Calculated properties

Al4InScN6 (space group No. 8); PET-MAD-S 1.6 (machine-learned potential); Voigt–Reuss–Hill shear modulus 96.04 GPa; Hill Young's modulus EH 244.7 GPa
double perovskite NbScBa2O6; HSEsol; calculated minimum direct band gap 4.216 eV
TiW2HfSi4 (space group No. 6); SevenNet-0 (machine-learned potential); V/N 15.1 Å3/atom
CuO (space group No. 131), +0.75% [001] uniaxial strain; PET-OMAD-S (machine-learned potential); strain energy 0.370 meV per atom; σ_uniaxial (tensile > 0) 1.486 GPa
LaYO3 (space group P3m1), -0.75% uniaxial strain along [0001]; DFT-HSE06; calculated minimum direct band gap 5.926 eV
rock-salt TiC, +1.5% (001) biaxial strain; LAK (remark: without LO-TO splitting); maximum zone-center phonon frequency (no LO-TO splitting) 551 cm^-1
MgI2 (space group No. 186); PBE+D3(BJ) (remark: without LO-TO splitting); maximum zone-center phonon frequency (no LO-TO splitting) 292 cm^-1
Bi2Sb2S3Te3 (space group No. 8), +2% (010) biaxial strain; DFT (LDA); conduction-band effective mass 0.17 m_0